r2SCAN shifted to the HSE06 gap predicts that TlAgF<sub>2</sub> (space group Amm2) has an a-axis refractive index at 589 nm of 2.98, an index of refraction along b at a wavelength of 589 nm of 2.10 and a refractive index n<sub>c</sub> at 589 nm of 2.36. r2SCAN+U shifted to the HSE06 gap gives Cu<sub>2</sub>Co<sub>3</sub>Mn<sub>3</sub>O<sub>16</sub> (space group Cm) a n at 589 nm along the indicatrix axis 25° from the crystallographic c axis of 3.43, a 589 nm refractive index along an indicatrix axis inclined at 47° to b of 3.40 and a real part of the refractive index at 589 nm with the electric field 39° off the a axis of 3.41. r2SCAN shifted to the HSE06 gap predicts that Ba<sub>2</sub>Fe<sub>2</sub>OSe<sub>2</sub>F<sub>2</sub> (space group I4/mmm) has a n<sub>o</sub>(589 nm) of 2.25 and a refractive index n<sub>c</sub> at 589 nm of 2.08. r2SCAN shifted to the HSE06 gap gives Ag<sub>6</sub>Au<sub>2</sub>Se<sub>3</sub>S (space group C2) an index of refraction along b at a wavelength of 589 nm of 3.33, a RI at 589 nm (close to the ab-plane normal) of 3.36 and a real part of the refractive index at 589 nm with the electric field 4° off the a axis of 3.41. r2SCAN+U shifted to the HSE06 gap gives manganese dihydrogen diphosphate (space group C2/c) a n at 589 nm along the indicatrix axis 48° from the crystallographic c axis of 1.59, a real part of the refractive index at 589 nm with the electric field 37° off the a axis of 1.60 and an index of refraction along b at a wavelength of 589 nm of 1.66. r2SCAN+U shifted to the HSE06 gap predicts that Nd<sub>4</sub>V<sub>5</sub>Si<sub>4</sub>O<sub>22</sub> (space group P-1) has a 589 nm refractive index along an indicatrix axis inclined at 31° to b of 1.70, a real part of the refractive index at 589 nm with the electric field 9° off the a axis of 1.98 and a RI at 589 nm (close to the ab-plane normal) of 2.01. r2SCAN+rVV10 shifted to the HSE06 gap predicts that C<sub>10</sub>H<sub>12</sub>FNO<sub>3</sub> (space group P2<sub>1</sub>) has a refractive index along a* (λ = 589 nm) of 1.65, an index of refraction along b at a wavelength of 589 nm of 1.67 and a refractive index n<sub>c</sub> at 589 nm of 1.76. r2SCAN+rVV10 shifted to the HSE06 gap gives Au<sub>3</sub>(AsF<sub>6</sub>)<sub>2</sub>F<sub>6</sub> (space group P2<sub>1</sub>/c) a refractive index at 589 nm for light polarized almost perpendicular to the bc plane of 1.58, an index of refraction along b at a wavelength of 589 nm of 1.80 and a n at 589 nm along the indicatrix axis 8° from the crystallographic c axis of 1.85.